When the band of the Si-O stretch of OH bonded to Si (mixed with the motion of the slab's own bonds; the 3rd highest in wavenumber of 3 such; one mode per cell) at the reacting site after the step O-H* + HfCl4 → O-HfCl3* + HCl on a-SiO2 surface at a coverage of 4.1 OH/nm² (1.5 nm² cell) is calculated with GGA-PBEsol (remark: not checked against measurements; one small patch, and a learned potential made the glass; the product may have lower forms; rough, from few k-points), the in-plane IR intensity per cell (x + y) is 240 km/mol.

We ran GGA-PBEsol on the band of the rock of CH3 bonded to C (mixed with the twist of CH2 bonded to C and Zn; the higher in wavenumber of 2 such; one mode per cell) at the reacting site after the step O-H* + ZnEt2 → O-ZnEt* + C2H6 on a-InGaZnO4 surface at a coverage of 6.9 OH/nm² (1.2 nm² cell) (remark: not checked against measurements; one small patch, and a learned potential made the glass; the product may have lower forms) and found that its infrared intensity per cell for polarization perpendicular to the surface is 0.0 km/mol.

We ran GGA-PBEsol on the band of the N-H stretch of weakly hydrogen-bonded NH bonded to two Si (the lower in wavenumber of 2 such; one mode per cell) at the reacting site before the step N-HfCl3* + NH3 → N-HfCl2(NH2)* + HCl (earlier: HfCl4 binds at N-H and loses Cl as HCl) on β-Si3N4(0001) with surface densities of 6.0 nm⁻² for NH2 and 6.0 nm⁻² for NH (1.5 nm² cell) (remark: not checked against measurements) and found that its infrared intensity per cell for polarization perpendicular to the surface is 13 km/mol.

We ran r2SCAN+rVV10 on the band of the wag of H bonded to B and Ge (mixed with the rock of BH2 bonded to two Ge; twist of BH2 bonded to two Ge; one mode per cell) at the reacting site after the step B2H6(g) → BH3* + BH3(g) (at two bonded surface atoms (bare Ge and bare Ge)) on otherwise H-covered Si(110) (1.3 nm² cell) (remark: not checked against measurements; the product may have lower forms) and found that its infrared intensity per cell for polarization perpendicular to the surface is 0.0 km/mol.